Q: What does DD-RSH-CAM give for the Ag interstitial in alpha-quartz SiO2 (remark: a lower state may be missing; the carriers may be the host's own; a charge may not be stable; this method missed its lab check)?
A: The highest stable charge is 2 e.

Q: What does r2SCAN+rVV10 give for hydroxylated wurtzite ZnO(0001) carrying 5.6 μ-OH per nm², after 3.7 HF per nm² were adsorbed (1.08 nm² supercell) (remark: a rebuilt layer, which a real surface needn't reach; from a provisional projection; the polar slab has an unscreened field)?
A: The mean ICOHP of the intact back bonds to O before the modification (surface Zn bonded to 1 F of the added atoms) is -1.90 eV and the mean ICOHP of the intact back bonds to O after the modification (surface Zn bonded to 1 F of the added atoms) is -1.94 eV.

Task: estimate the ωB97X-D3(BJ) result for the product complex of the gas-phase abstraction NbBr5 + CH3 → NbBr4 + CH3Br (doublet).
Answer: entropy at 298 K and 1 bar relative to the separated reactants -117.1 J/(mol K), total Hirshfeld charge on the first reactant's atoms -0.12 e and net spin population on the first reactant's atoms 0.99

Q: What does HSE06 on r2SCAN geometries give for an O atom (neighbours Ga at 1.82 Å (which has 4 O), Ga at 1.98 Å (5 O), In at 2.11 Å (5 O); 2.43 Å from the defect) at an O vacancy (charge +1; the missing O was bonded to 1 In and 2 Ga; nearest metals Ga at 1.8 Å, Ga at 2.0 Å, In at 2.3 Å, In at 3.3 Å and Ga at 3.5 Å) in In-Ga-O in the amorphous phase (In:Ga at. ratio 1:2) (remark: not checked against measurements; a learned potential made the glass; it may ionize in a larger cell; this form is never the stable one in HSE06)?
A: The isotropic ¹⁷O hyperfine coupling is -81.5 MHz, the principal ¹⁷O hyperfine value (smallest in size) is -72.3 MHz, the principal ¹⁷O hyperfine value (middle in size) is -73.6 MHz and the principal ¹⁷O hyperfine value (largest in size) is -98.4 MHz.

Q: What does PBEsol (partly with r2SCAN force constants) + T-matrix and Boltzmann transport give for a Ga atom occupying a Si lattice site in β-Si3N4 (space group P6_3/m, no. 176) (1E20 defects/cc, defect charge -1, free-carrier scattering off) (remark: the same calculation in r2SCAN missed its lab check on dopants that give free carriers; this method makes the pure crystal's conductivity far too high)?
A: The mean phonon-defect scattering rate from the mass change alone (2 THz) is 0.39 ns⁻¹, the mean phonon-defect scattering rate from the mass change alone (3 THz) is 2.9 ns⁻¹, the mean phonon-defect scattering rate from the mass change alone (4 THz) is 8.7 ns⁻¹, the mean phonon-defect scattering rate from the mass change alone (6 THz) is 77 ns⁻¹, the mean phonon-defect scattering rate from the mass change alone (8 THz) is 60 ns⁻¹ and the mean phonon-defect scattering rate from the mass change alone (12 THz) is 46 ns⁻¹.

Q: What does RPBE give for the scandium copper silicide ScCu2Si2 (space group I4/mmm, no. 139)?
A: The lattice constant a is 3.8601 Å and the lattice constant c is 10.1801 Å.

Task: estimate the r2SCAN+rVV10 with PBEsol's Born charges and ε∞ result for the perovskite polymorph of BaTiO3 (film orientation: (001), biaxial strain: -2%, space group: P4mm, axes: pseudocubic with a ≤ b, single domain, fixed strain, 0 K) (remark: this method missed its lab check; the cell is polar, so this may be a frozen ferroelectric's response).
Answer: mean static permittivity 214, static permittivity normal to the film 21.2, static permittivity along a 310, static permittivity along b 310 and static permittivity along c 21.2

Task: estimate the CCSD(T)//ωB97X-D3(BJ) result for the gas-phase dissociative ionization e⁻ + Mn(OH) → Mn + OH⁺ + 2 e⁻ (remark: not checked against measurements).
Answer: thermochemical threshold energy at 0 K 16.27 eV

Q: What does PBEsol + dilute-defect thermodynamics with r2SCAN vibrations give for a vacant Ta site in Al3Ta intermetallic (space group I4/mmm, no. 139) (Strukturbericht D0_22) (remark: the same calculation in r2SCAN missed its lab check on diffusion in compounds)?
A: The log10 of the equilibrium concentration per lattice site at 400 °C (stoichiometric crystal) is -9.1, the log10 of the equilibrium concentration per lattice site at 400 °C (0.2 at.% excess Al) is -2.6 and the log10 of the equilibrium concentration per lattice site at 400 °C (0.2 at.% excess Ta) is -14.1.

Task: estimate the rev-vdW-DF2 on r2SCAN+rVV10 geometries result for single Ag atom on suspended monolayer h-BN with a six-atom nanopore (one ring missing) (remark: the same calculation in r2SCAN+rVV10 missed its lab check).
Answer: binding energy (at its deepest site, against the free atom, positive if bound) 3.07 eV and energy relative to an adatom on the pristine sheet (at its deepest site) -2.89 eV

Q: What does ωB97M-V/SMD//B3LYP-D4 give for the aqueous cleavage of the Si-N bond of Si(NH2)3-NHSiF3 (a cluster model of silicon nitride) by H3PO4 (3 further explicit waters, etchant at 1 mol/L, an alternative to the lowest path found, associative path) (remark: this method missed its lab check; ωB97M-V's Si-N barriers are far below those from measured etch rates)?
A: The Gibbs energy barrier at 25 °C (largest rise from the reactants or any minimum reached first) is 128.4 kJ/mol.

Task: estimate the ωB97X-D3(BJ) result for the transition state for gas-phase addition of H2 to RuOF4 to form RuH(OH)F4 (along the singlet reaction coordinate) (remark: spin-contaminated).
Answer: magnitude of the imaginary frequency 1674 cm-1, Ru-H distance (additional bond between the two reactants) 1.82 Å, Ru-H Mayer bond order (additional bond between the two reactants) 0.23, total Hirshfeld charge on the first reactant's atoms -0.19 e and magnitude of the net spin population on the first reactant's atoms 0.00

Q: What does rev-vdW-DF2 give for an ordered monolayer of the alkyne C6H10 (R-C≡CH → RCC* + ½ H2, R = butyl) on clean Ru(0001) single-crystal surface (molecules packed at 5.29 per nm², 1 to a cell) (remark: this kind of calculation missed its lab check)?
A: The monolayer thickness (from the uncoated surface's top atom to the molecules', not counting H) is 6.8 Å.

Task: estimate the r2SCAN meta-GGA result for a freestanding 0.85-nm-diameter nanowire oriented along the [2-1-10] direction of tungsten carbide WC (space group P-6m2, no. 187) (16 atoms/cell, cell formula W8C8) (remark: magnetic here, unlike the bulk, perhaps spuriously; functionals differ widely on its moments; its moments gain little, and may vanish with more k-points; another spin state competes).
Answer: density of states at the Fermi level 0.296 states/(eV atom)

Q: What does CCSD(T)//ωB97X-D3(BJ) give for the gas-phase dissociative electron attachment e⁻ + Si(SiCl3)Cl → SiCl + SiCl3⁻ (remark: not checked against measurements)?
A: The thermochemical threshold energy at 0 K is -0.35 eV.

Task: estimate the HSE06 hybrid DFT result for Si_Hf in free-standing monolayer 1T-HfS2 (remark: such sites, shapes and spins missed their lab check).
Answer: net spin moment (charge -2) 0.0 μB, distance from the Si atom to its nearest neighbour, S (charge -2) 2.43 Å and Bader charge of the Si atom (charge -2) 1.68 e